Computed values

compound & symmetry & functional & energy offset between the first and second valence bands [eV] \\
\hline
rhombohedral CaBiTi(PO4)3 & No. 161 & r²SCAN & 0.54 \\